Computed values

According to r²SCAN+rVV10, KLiMg2Br6 in C2/c has an electron band mass of 0.40 m_e. According to r²SCAN+rVV10, Ca11AlSb9 in Iba2 has an electron band mass of 1.30 m_e. At the r²SCAN+rVV10 level, Zr2Br3Cl3 in P-62m, hexagonal shows an electron band mass of 2.20 m_e. According to r²SCAN+rVV10, Rb2AuCl in Cmcm, orthorhombic has an electron band mass of 0.57 m_e. According to r²SCAN+rVV10, USb2O6 in C2/m has an electron band mass of 16.00 m_e. At the DFT (r2SCAN) level, AgPtF4 in I4/mcm shows an electron band mass of 4.90 m_e. At the r²SCAN+rVV10 level, Ag3PTe4 in Pmn21 shows an electron band mass of 0.12 m_e. At the DFT (r2SCAN) level, TlAc2PuO8 in P2/m shows an electron band mass of 26.00 m_e. At the DFT (r2SCAN) level, Ba2NbVS6 in C2/m, monoclinic shows an electron band mass of 0.87 m_e. At the r²SCAN+rVV10 level, C7H12N4O5 in P21 shows an electron band mass of 39.00 m_e. According to r²SCAN+rVV10, YInI4 in C2/m, monoclinic has an electron band mass of 0.85 m_e. At the r²SCAN+rVV10 level, Ag2GeTe3 in Cmc21, orthorhombic shows an electron band mass of 0.11 m_e. According to DFT (r2SCAN), RbLi3Zn4F12 in Im-3, cubic has an electron band mass of 0.54 m_e. According to DFT (r2SCAN), Li3NdTm2Se6 in C2/m, monoclinic has an electron band mass of 0.45 m_e. According to DFT (r2SCAN), SrEuHf2O6 in Cmmm, orthorhombic has an electron band mass of 0.49 m_e. According to r²SCAN+U, UCmO4 in R-3m has an electron band mass of 8.30 m_e.